Simulation summary

[r2SCAN] monoclinic HfO₂, La_Hf–Nb_Hf center, q = 0 (remark: such values missed their lab check): defect-induced change in the 1s binding energy of one oxygen atom 4.3 Å from the center of the defect (initial-state model, relative to the perfect crystal) = -0.15 eV